First-principles data

r2SCAN + T-matrix and Boltzmann transport gives Ga-site Ca in rhombohedral IGZO (ZnInGaO4) (R3m) (ordered model, charge -1, no free-carrier scattering, 1e20 defects/cm³) (remark: this method missed its lab check on dopants that give free carriers; the defect's scattering is probably a little low; the real, disordered material conducts heat much less well) a mean phonon-defect scattering rate (1.5 THz) of 0.95 ns⁻¹.